Calculated properties

Compound & Symmetry & System & Functional & Remark & Result \\
\hline
Co$_{2}$GaHf & P6$_{3}$/mmc & - & PBEsol+DMFT & - & largest paramagnetic-state d-shell local moment at long times 0.268 μB; highest instantaneous on-site magnetic moment of the d electrons 1.430 μB \\
Cu$_{4}$Hf$_{3}$Sn$_{4}$ & I$\bar{4}$2m & neutral v$_{\mathrm{Hf}}$ (site 2 of 2), 33-atom simulation cell, with respect to the elemental phases & mBEEF & doubtful: it includes the strain energy of another functional's geometry & formation energy E$_{f}$ 2.83 eV \\
Ga$_{3}$Mo$_{2}$Ta$_{4}$Zn & Amm2 & - & BLYP & doubtful: it includes the strain energy of another functional's geometry & excess enthalpy over a mechanical mixture of P4/mbm Ta$_{2}$MoGa$_{2}$ and P4/mbm Ta$_{2}$MoZn$_{2}$ -23.24 meV/atom \\
InPt$_{6}$W & P4/mmm & neutral W$_{\mathrm{In}}$, 32-atom simulation cell, with respect to the elemental phases & r2SCAN+SOC & doubtful: it includes the strain energy of another functional's geometry & formation energy E$_{f}$ 2.27 eV \\